Calculated properties

Compound  System  Functional  Remark  Potential energy with respect to the substrate at rest and the projectile at infinite separation [eV]
α-cristobalite SiO2(101) with 4.9 single silanols per nm², after adding 4.9 HCl per nm²  one impact of a neutral 50 eV Ar atom, incident along the normal, aimed at a point 0.1 Å from the highest Si atom, on a line that passes 1.42 Å from Cl 2.3 Å above the top and 0.07 Å from H 0.8 Å above the top, slab at 0 K, at the moment of the greatest force on the projectile  PBEsol on r2SCAN geometries  not checked against measurements; one trajectory, not a mean  12.16
reconstructed clean β-Si3N4(0001)  one impact of a neutral 25 eV Ar atom, 0 K slab, normal-incidence trajectory whose line lies 1.78 Å from N 0.8 Å under the top and 0.46 Å from Si 1.9 Å under the top, taken at the projectile's force maximum  DFT-r2SCAN  not checked against measurements; one trajectory, not a mean  14.28
(100)-oriented Si slab with a 2×1 reconstruction and every dimer atom singly terminated by Br  one impact of a neutral 25 eV Br atom, normal incidence, impact parameter 0.93 Å to Br (2.1 Å above the top) and 0.70 Å to Si (at the top), slab at 0 K, at the instant of peak force on the projectile  RPBE on r2SCAN geometries  not checked against measurements; one trajectory, not a mean  9.38